Calculated properties

crystal  space group  system  method  result
VNb₅(100) surface  No. 12  19.4 Å thick film  r²SCAN  N(E) within ~0.2 eV of EF 1.291 states/eV per atom
Hf2Pt3S7Se3  Cm  sheet, 1 layer  HSEsol+SOC  theoretical lowest direct bandgap 1.492 eV